cristobalite-like germanium diselenide in I-42d, No. 122, Na dopant on a Ge site (Na_Ge) by r2SCAN+rVV10 (remark: this charge state isn't settled) -> d_min(Na–Se), q = -3 2.73 Å, displacement of Na from the lattice site in charge state -3 0.04 Å